crystal  system  theory  remark  result
amorphous InGaZnO4 of low density (5.24 g/cm³)  O atom (neighbours Ga at 1.85 Å (which has 4 O), Ga at 1.93 Å (5 O), Zn at 2.12 Å (4 O), In at 2.25 Å (6 O); 3.6 Å from the defect) at an O vacancy (charge 0; the missing O was bonded to 2 In and 1 Ga; nearest metals In at 1.7 Å, In at 1.8 Å, Ga at 2.2 Å, Ga at 2.9 Å and In at 3.4 Å), 1 eV broadening, energy scale calibrated to ZnO's measured peak  r2SCAN with a full core hole  such values missed their lab check; a learned potential made the glass  onset of the O K-edge absorption (where the cross-section reaches 0.25 Mb) 532.26 eV; centroid of the O K-edge absorption (over 528 to 548 eV) 538.78 eV; peak energy of the O K-edge absorption (1st of 4 peaks) 533.8 eV; peak energy of the O K-edge absorption (2nd of 4 peaks) 537.9 eV; peak energy of the O K-edge absorption (3rd of 4 peaks) 540.6 eV; peak energy of the O K-edge absorption (4th of 4 peaks) 544.3 eV
amorphous In-Zn oxide (In:Zn = 2:1)  O atom (neighbours Zn at 2.13 Å (which has 4 O), In at 2.16 Å (6 O), In at 2.16 Å (5 O), In at 2.24 Å (6 O); 1.73 Å from the defect) at an O vacancy (charge +2; the missing O was bonded to 3 In and 1 Zn; nearest metals Zn at 2.0 Å, In at 2.4 Å, In at 2.5 Å, In at 2.6 Å and In at 3.3 Å), 1 eV broadening, energy scale calibrated to ZnO's measured peak  LAK with a full core hole on r2SCAN geometries  such values missed their lab check; a learned potential made the glass  onset of the O K-edge absorption (where the cross-section reaches 0.25 Mb) 531.35 eV; centroid of the O K-edge absorption (over 528 to 548 eV) 538.18 eV; peak energy of the O K-edge absorption (1st of 3 peaks) 533.8 eV; peak energy of the O K-edge absorption (2nd of 3 peaks) 539.6 eV; peak energy of the O K-edge absorption (3rd of 3 peaks) 542.8 eV
amorphous In-Ga-O with In:Ga = 2:1  random O atom, defect-free  r2SCAN with a full core hole  such values missed their lab check; a learned potential made the glass  onset of the O K-edge absorption (where the cross-section reaches 0.25 Mb, with 1 eV broadening, calibrated to ZnO's measured peak, mean over the 7 sites where it's bonded to 3 In) 531.18 eV; onset of the O K-edge absorption (where the cross-section reaches 0.25 Mb, with 1 eV broadening, calibrated to ZnO's measured peak, mean over the 18 sites where it's bonded to 3 In and 1 Ga) 531.97 eV; onset of the O K-edge absorption (where the cross-section reaches 0.25 Mb, with 1 eV broadening, calibrated to ZnO's measured peak, mean over the 12 sites where it's bonded to 4 In) 531.65 eV; onset of the O K-edge absorption (where the cross-section reaches 0.25 Mb, with 1 eV broadening, calibrated to ZnO's measured peak, mean over the 6 sites where it's bonded to 1 In and 2 Ga) 532.44 eV; centroid of the O K-edge absorption (over 528 to 548 eV, with 1 eV broadening, calibrated to ZnO's measured peak, mean over 64 sites) 538.42 eV; centroid of the O K-edge absorption (over 528 to 548 eV, with 1 eV broadening, calibrated to ZnO's measured peak, lowest of 64 sites) 537.83 eV
amorphous In-Ga-Zn oxide (In:Ga:Zn = 3:2:1)  O atom (neighbours In at 2.11 Å (which has 6 O), In at 2.16 Å (6 O), Zn at 2.27 Å (5 O), In at 2.32 Å (6 O)), defect-free, quenched sample 3, 1 eV broadening, energy scale calibrated to ZnO's measured peak  r2SCAN with a full core hole  such values missed their lab check; a learned potential made the glass  onset of the O K-edge absorption (where the cross-section reaches 0.25 Mb) 531.29 eV; centroid of the O K-edge absorption (over 528 to 548 eV) 537.93 eV; peak energy of the O K-edge absorption (1st of 2 peaks) 532.9 eV; peak energy of the O K-edge absorption (2nd of 2 peaks) 538.6 eV
amorphous In-Zn-O with In:Zn = 5:1  O atom (neighbours In at 2.10 Å (which has 6 O), In at 2.15 Å (5 O), In at 2.15 Å (6 O), In at 2.34 Å (6 O)), defect-free quenched configuration #4, spectral broadening 1 eV, measured ZnO peak used as the energy calibration standard  r2SCAN with half a core hole  such values missed their lab check; a learned potential made the glass  onset of the O K-edge absorption (where the cross-section reaches 0.25 Mb) 531.74 eV; centroid of the O K-edge absorption (over 528 to 548 eV) 538.34 eV; peak energy of the O K-edge absorption (1st of 2 peaks) 534.2 eV; peak energy of the O K-edge absorption (2nd of 2 peaks) 540.1 eV
amorphous Ga-Zn-O with Ga:Zn = 5:1  O atom (neighbours Ga at 1.89 Å (which has 5 O), Ga at 1.92 Å (5 O), Ga at 2.04 Å (5 O)), defect-free quenched configuration #7, spectral broadening 1 eV, measured ZnO peak used as the energy calibration standard  r2SCAN with half a core hole  such values missed their lab check; a learned potential made the glass  onset of the O K-edge absorption (where the cross-section reaches 0.25 Mb) 532.14 eV; centroid of the O K-edge absorption (over 528 to 548 eV) 539.26 eV; peak energy of the O K-edge absorption (1st of 2 peaks) 534.5 eV; peak energy of the O K-edge absorption (2nd of 2 peaks) 542.2 eV
amorphous In-Ga oxide (In:Ga = 1:2)  O atom (neighbours Ga at 1.82 Å (which has 4 O), Ga at 1.94 Å (5 O), Ga at 1.96 Å (5 O); 2.17 Å from the defect) at an O vacancy (charge +2; the missing O was bonded to 2 In and 1 Ga; nearest metals Ga at 2.1 Å, In at 2.2 Å, In at 2.4 Å, Ga at 2.9 Å and Ga at 3.4 Å), 1 eV broadening, energy scale calibrated to ZnO's measured peak  r2SCAN with a full core hole  such values missed their lab check; a learned potential made the glass  onset of the O K-edge absorption (where the cross-section reaches 0.25 Mb) 532.73 eV; centroid of the O K-edge absorption (over 528 to 548 eV) 538.84 eV; peak energy of the O K-edge absorption (1st of 3 peaks) 535.0 eV; peak energy of the O K-edge absorption (2nd of 3 peaks) 537.3 eV; peak energy of the O K-edge absorption (3rd of 3 peaks) 546.2 eV
amorphous In-Ga-Zn oxide (In:Ga:Zn = 1:4:1)  O atom (of a hydroxyl; neighbours Zn at 1.91 Å (which has 4 O), In at 2.18 Å (6 O); H at 0.973 Å; 0.97 Å from the defect) at interstitial H (charge +1; as a hydroxyl; nearest metals Zn at 2.4 Å, Ga at 2.6 Å, In at 2.7 Å, Ga at 2.9 Å and Ga at 3.3 Å), 1 eV broadening, energy scale calibrated to ZnO's measured peak  r2SCAN with half a core hole  such values missed their lab check; a learned potential made the glass  onset of the O K-edge absorption (where the cross-section reaches 0.25 Mb) 533.94 eV; centroid of the O K-edge absorption (over 528 to 548 eV) 539.96 eV; peak energy of the O K-edge absorption (1st of 3 peaks) 535.6 eV; peak energy of the O K-edge absorption (2nd of 3 peaks) 539.0 eV; peak energy of the O K-edge absorption (3rd of 3 peaks) 545.6 eV
amorphous In-Ga-Zn-O (In:Ga:Zn = 4:1:1)  O atom (neighbours Ga at 1.85 Å (which has 4 O), In at 2.10 Å (4 O), In at 2.49 Å (6 O)), defect-free quenched configuration #7, spectral broadening 1 eV, measured ZnO peak used as the energy calibration standard  r2SCAN with half a core hole  such values missed their lab check; a learned potential made the glass  onset of the O K-edge absorption (where the cross-section reaches 0.25 Mb) 531.46 eV; centroid of the O K-edge absorption (over 528 to 548 eV) 538.26 eV; peak energy of the O K-edge absorption (1st of 2 peaks) 534.1 eV; peak energy of the O K-edge absorption (2nd of 2 peaks) 540.3 eV
amorphous In-Ga-Zn-O (In:Ga:Zn = 2:3:1)  O atom (neighbours Ga at 1.98 Å (which has 5 O), Zn at 2.04 Å (4 O), In at 2.11 Å (5 O), Ga at 2.21 Å (5 O)), quenched structure 7 without defects, reorganized into a lower-energy form, spectrum broadened by 1 eV, energy scale aligned using the measured ZnO peak  r2SCAN with half a core hole  such values missed their lab check; a learned potential made the glass  onset of the O K-edge absorption (where the cross-section reaches 0.25 Mb) 531.66 eV; centroid of the O K-edge absorption (over 528 to 548 eV) 538.91 eV; peak energy of the O K-edge absorption (1st of 3 peaks) 534.1 eV; peak energy of the O K-edge absorption (2nd of 3 peaks) 537.5 eV; peak energy of the O K-edge absorption (3rd of 3 peaks) 539.7 eV
amorphous In-Ga-Zn oxide (In:Ga:Zn = 1:2:1)  O atom (neighbours Ga at 1.86 Å (which has 4 O), Ga at 1.93 Å (4 O), Ga at 2.14 Å (5 O), Zn at 2.24 Å (6 O)), defect-free, quenched sample 7, 1 eV broadening, energy scale calibrated to ZnO's measured peak  r2SCAN with a full core hole  such values missed their lab check; a learned potential made the glass  onset of the O K-edge absorption (where the cross-section reaches 0.25 Mb) 532.70 eV; centroid of the O K-edge absorption (over 528 to 548 eV) 538.52 eV; peak energy of the O K-edge absorption (1st of 2 peaks) 534.6 eV; peak energy of the O K-edge absorption (2nd of 2 peaks) 538.0 eV
amorphous Ga2O3  mean spectrum of 8 random O atoms, defect-free, quenched sample 7, 1 eV broadening, energy scale calibrated to ZnO's measured peak  r2SCAN with a full core hole  such values missed their lab check; a learned potential made the glass  onset of the O K-edge absorption (where the cross-section reaches 0.25 Mb) 532.57 eV; centroid of the O K-edge absorption (over 528 to 548 eV) 538.91 eV; peak energy of the O K-edge absorption (1st of 2 peaks) 534.6 eV; peak energy of the O K-edge absorption (2nd of 2 peaks) 538.7 eV
amorphous Ga-Zn oxide (Ga:Zn = 1:1)  O atom (neighbours Ga at 1.83 Å (which has 4 O), Zn at 1.87 Å (4 O), Zn at 1.91 Å (4 O)), defect-free, quenched sample 3, 1 eV broadening, energy scale calibrated to ZnO's measured peak  LAK with a full core hole on r2SCAN geometries  such values missed their lab check; a learned potential made the glass  onset of the O K-edge absorption (where the cross-section reaches 0.25 Mb) 532.24 eV; centroid of the O K-edge absorption (over 528 to 548 eV) 538.59 eV; peak energy of the O K-edge absorption (1st of 3 peaks) 533.8 eV; peak energy of the O K-edge absorption (2nd of 3 peaks) 541.1 eV; peak energy of the O K-edge absorption (3rd of 3 peaks) 545.5 eV
amorphous In-Zn-O with In:Zn = 1:3  O atom (neighbours Zn at 1.90 Å (which has 4 O), Zn at 1.91 Å (4 O), Zn at 1.96 Å (4 O), In at 2.17 Å (6 O)), defect-free quenched configuration #5, spectral broadening 1 eV, measured ZnO peak used as the energy calibration standard  LAK with a full core hole on r2SCAN geometries  such values missed their lab check; a learned potential made the glass  onset of the O K-edge absorption (where the cross-section reaches 0.25 Mb) 532.62 eV; centroid of the O K-edge absorption (over 528 to 548 eV) 538.89 eV; peak energy of the O K-edge absorption (1st of 2 peaks) 534.7 eV; peak energy of the O K-edge absorption (2nd of 2 peaks) 538.0 eV
amorphous In-Ga-Zn oxide (In:Ga:Zn = 1:1:4)  O atom (neighbours Ga at 1.85 Å (which has 4 O), Zn at 1.93 Å (5 O), Zn at 1.93 Å (4 O)), defect-free, quenched sample 5, 1 eV broadening, energy scale calibrated to ZnO's measured peak  r2SCAN with half a core hole  such values missed their lab check; a learned potential made the glass  onset of the O K-edge absorption (where the cross-section reaches 0.25 Mb) 532.34 eV; centroid of the O K-edge absorption (over 528 to 548 eV) 538.75 eV; peak energy of the O K-edge absorption (1st of 4 peaks) 535.3 eV; peak energy of the O K-edge absorption (2nd of 4 peaks) 537.0 eV; peak energy of the O K-edge absorption (3rd of 4 peaks) 539.8 eV; peak energy of the O K-edge absorption (4th of 4 peaks) 545.0 eV